Simulation summary

Crystal & Symmetry & Case & Theory & Remark & Result \\
\hline
GaN(10$\bar{1}$0) slab with each top Ga terminated by a single NH$_2$ and each top N by a single H & - & surface Ga atom (bonded to 3 N, and to C of the adsorbate; 1.7 Å below the adsorbate-free surface's top heavy atom) beside reacted CO (turned into CH2NO (with NH2 from the slab, on Ga)), surface concentration Γ = 1.01 nm⁻² & r2SCAN ΔSCF on r2SCAN+rVV10 geometries & its lab check passed, but had no case like this; other products may be lower & Ga 2p3/2 chemical shift referenced to the substrate's own Ga 2p3/2 line 0.09 eV; Ga 2p3/2 XPS shift due to initial-state effects, measured from the substrate's own peak 0.06 eV; final-state term of ΔE$_B$(Ga 2p3/2) relative to the substrate peak 0.03 eV \\
ZnO (hexagonal, P63mc) with 6.25% Ti occupancy on the Zn site (2.6×10²¹ cm⁻³) & - & periodic array of neutral dopants, undoped r2SCAN lattice, site symmetry m, no SOC & TASK on r2SCAN geometries & the same calculation in HSE06 missed its lab check; another form is close in energy, and other methods may prefer it & calculated electron-induced band gap change in the pristine host (jellium model, equal carrier density) -0.145 eV; absorption-edge upshift ΔE (undoped host + jellium, same electron concentration n) 1.833 eV; conductivity effective mass of the undoped host with an equal electron concentration in jellium 0.556 m₀; unscreened ω$_p$ of the jellium-compensated pristine host at equal electron concentration 2.56 eV \\
N on O's site near the interface of Al2O3 on Al0.25Ga0.75N(0001) & - & 2.9 Å into the amorphous Al2O3 from interface 2, the N face, (000-1), of Al0.25Ga0.75N against Al2O3, at a site bonded to 3 Al & HSE & one site in one model; its depth differs with its charge & M$_{tot}$ (spin) for charge state +2 1 μB; N–O bond length, the shortest bond of the N atom, in charge state +2 1.326 Å; intrinsic atomic orbital charge, N atom, q = +2 -0.38 e; Hirshfeld spin population of the most spin-polarized atom, N, charge state +2 0.53 μB \\
CH$_3$OH* → CH$_3$* + OH* on N(CH$_3$)$_2$/Mo(321) (N(CH$_3$)$_2$ precoverage = 3.6 nm⁻²) & - & slab area 1.11 × 10⁻¹⁴ cm² per cell & harmonic transition-state theory on optB88-vdW//rev-vdW-DF2 & the same calculation in rev-vdW-DF2 missed its lab check on clean surfaces' barriers & base-10 logarithm of the forward reaction rate constant in s⁻¹ at 200 °C 6.3; base-10 logarithm of the forward reaction rate constant in s⁻¹ at 300 °C 7.5; base-10 logarithm of the forward reaction rate constant in s⁻¹ at 400 °C 8.4; log10(k$_{rev}$/s⁻¹) at 300 °C, per site at unit coverages -11.5; log10 of the reactive uptake coefficient at 300 °C, excluding site blocking by the layer -6.1 \\
Al$_2$SiO$_5$/GaN(0001) interface & - & Ga dangling bond (backed by three N) with Si in place of the Ga (charge +1; spin moment 1 μB; 1.0 Å into the GaN from the interface at the Ga face (0001) of GaN; nearest its centre are Si at 0.0 Å, N at 1.8 Å and N at 1.8 Å) in a stack & PBEsol on HSE06 geometries & atoms' shifts narrowly missed their lab check; one small model of the interface & defect-induced N 1s XPS binding energy shift in the initial-state approximation for an atom located 1.8 Å from the center of the defect, ranked 3rd of the 3 types there in descending order of value 0.83 eV; initial-state N 1s core-electron binding energy shift (ΔCEBE) induced by the defect on one atom lying 1.8 Å from its centre, the 2nd of 3 classes at that radius from highest to lowest value 0.96 eV; defect-induced ΔE$_B$(N 1s) (initial state, one atom 1.8 Å from the defect center, highest of 3 distinct values there) 1.09 eV; initial-state Ga 2p core-electron binding energy shift (ΔCEBE) induced by the defect on one atom lying 3.1 Å from its centre, the lower in value of 2 classes at that radius 0.52 eV; defect-induced Ga 2p XPS binding energy shift in the initial-state approximation for the one atom of the higher-valued of 2 types located 3.1 Å from the center of the defect 0.63 eV; average initial-state Ga 2p BE shift due to the defect for the 6 atoms in the lower-valued of 2 groups 3.2 Å from its center 0.58 eV \\
TiSi$_2$O$_6$ in the amorphous state & - & one HCl molecule, lowest-energy solute site in one amorphous cell, centred 3.12 Å from the nearest atom of the solute-free host, minimum solute–host separation r(H–O) = 2.18 Å & r2SCAN+rVV10 & not checked against measurements; a learned potential made the glass; bonds of the glass change; for the intact gas, which may also react with the glass; counted from a lower form of the glass & solution energy E$_{sol}$ (gas-phase reference, negative = bound) -0.44 eV; vibrational zero-point contribution to the solution energy E$_{sol}$ 0.05 eV \\
P42/nmc tetragonal ZrO$_2$ containing 12.5% scandium and 6.25% molybdenum on the metal sites & - & zero stress, one Zr$_{26}$Sc$_4$Mo$_2$O$_{64}$ special quasirandom structure (SQS) & r2SCAN+rVV10 & - & mean Z* of Sc 4.07 e; mean Z* of Zr 5.47 e; mean Z* of Mo 6.00 e; mean Z* of O -2.66 e \\
Si(100)-(2×1):H with H–Si–Si–H dimers & - & V atom (in C6H18N3V; bonded to 3 N, and to Si of the surface) of the adsorbed product of the step Si-H* + V(NMe2)4 → Si-V(NMe2)3* + HNMe2, surface concentration Γ = 0.85 nm⁻² & PBEsol ΔSCF on r2SCAN+rVV10 geometries & its lab check passed, but had no case like this; its calibration, in a metal, may not carry over; the product may have lower forms; about the mean of a spin-split line; less sure for a transition metal in a compound & V 2p3/2 BE (vs. E$_{vac}$ of the adsorbate-free surface, one-point calibration to experiment) 518.27 eV \\
ordinary-density a-SiO$_2$ constructed with a bond-switching algorithm & - & one Cl2 molecule, at one cell's bottleneck, in a ring of 7 Si and 7 O atoms, centred 1.94 Å from the nearest atom of the undisturbed glass, closest contact Cl to O 2.66 Å & rev-vdW-DF2 on r2SCAN+rVV10 geometries & not checked against measurements; the glass is a bond-switching model & bottleneck energy of the easiest permeation path through the glass, relative to the permeant in vacuum 1.79 eV; migration energy E$_m$ (deepest site to the peak of the lowest-barrier path across the glass) 2.33 eV \\
3-atom Ti cluster on the Pt(111) surface & - & lowest-energy isomer identified, without surface reaction & RPBE & the same calculation in r2SCAN+rVV10 missed its lab check; rests on an intact structure that is metastable against reacting with the surface & energy released per atom when isolated adatoms aggregate into the cluster (positive if exothermic) -0.61 eV; per-atom energy with the bulk metal as zero -0.90 eV; E$_b$ = (E$_{slab}$ + n E$_{atom}$ − E$_{cluster}$/slab)/n 5.71 eV \\
elementary step NbBr$_5$* → NbBr$_4$* + Br* on NbSi$_2$(10$\bar{1}$2) (Si termination) with CH$_3$ pre-adsorbed at 6.5 per nm² & - & slab area 1.53 × 10⁻¹⁴ cm² per cell & r2SCAN+rVV10//rev-vdW-DF2 & the same calculation in rev-vdW-DF2 missed its lab check on clean surfaces' barriers; the surface itself rearranges; includes a transfer of charge that depends on the cell, and is probably overstated; it may split as it lands; the barrier may be far too high, as the path may not begin at the reactant's lowest pose; the layer rearranges into a higher form than its reference, and a lower one may exist; may include a further rebuilding of the surface; only an estimate, as no saddle converged & forward activation barrier from the adsorbed reactant 0.93 eV \\
SnF$_4$ (001) & - & reaction Sn(PEt3)* + PEt3(g) → Sn(PEt3)2* at a top Sn atom (originally bonded to 6 F), periodic surface cell, 1.65 nm² in area & RPBE//r2SCAN+rVV10 & not checked against measurements; a state may be metastable & energy of reaction for ligand uptake 0.97 eV \\
c-diindium trioxide & - & oxygen–indium divacancy ($\mathrm{V_{O}}$–$\mathrm{V_{In}}$), In site with 6 O ligands, mean bond length 2.19 Å, net spin moment 2 μB when the charge is +3 and 1 μB when it is +2 & DD-r2SCAN & the same atoms are lower as another defect & ΔQ (+3/+2) 2.98 amu^½ Å; maximum atomic displacement between charge states +3 and +2 0.17 Å \\
amorphous Ga-Zn-O with Ga:Zn = 1:2 & - & Zn atom (bonded to 4 O; 3.79 Å from the defect) at interstitial H (charge -1; as a hydroxyl; nearest metals Zn at 2.4 Å, Zn at 2.4 Å, Zn at 2.7 Å, Zn at 2.9 Å and Ga at 3.3 Å) & r²SCAN & not checked against measurements; a learned potential made the glass; metals trap two of the electrons, and in HSE06 such forms are almost never as stable as charge +1; includes a lasting rearrangement of the glass; without the cell's charged background, about 0.2 eV higher per unit of positive charge; with the core hole its sign may differ & Zn 1s binding energy shift without final-state effects, relative to the Zn average in the defect-free film 0.37 eV; initial-state Zn 1s core-level binding energy shift relative to the same atom in the defect-free structure 0.03 eV \\
barium metatitanate (101) & P4mm, No. 99 & tetragonal perovskite structure, 17.2 Å slab, relaxed in the 1×1 cell, cut between atomic planes 0.05 Å apart, with O outermost on both sides, on one of the slab's two faces, for the Ti atom 1.23 Å below the outermost atom & r²SCAN & in r2SCAN the structure is unstable, or nearly so, even before it's strained; may depend on the slab's thickness & outward relaxation from the bulk position (lower of 2 distinct values) -0.14 Å; surface-normal relaxation from the bulk site, positive outward, greater of 2 distinct values -0.03 Å; lateral displacement from the bulk site, lower of 2 distinct values 0.03 Å; Δr$_∥$ from the bulk site, the larger of its 2 distinct values 0.34 Å; Bader effective charge Q 2.17 e; nearest-neighbor Ti–O distance (smaller of 2 distinct values) 1.732 Å \\
2H-aluminium nitride & - & Li-Ga pair ($\mathrm{Li_{Al}}$–$\mathrm{Ga_{Al}}$), charge +1, spin 3/2, about Cs symmetry, nucleus: Al with 4 N at 1.87 to 1.90 Å, 1.9 Å from the atom with the most spin, mean of 2 alike & HSE & - & ²⁷Al C$_Q$ 3.91 MHz; quadrupolar asymmetry parameter η$_Q$ 0.43; spin-up minus spin-down electron count in the atom's Voronoi cell -0.003 electrons; site-projected net spin of s character (PAW sphere) -0.003 electrons; p-orbital spin population in the atom's PAW sphere -0.005 electrons; d-orbital spin population in the atom's PAW sphere 0.004 electrons \\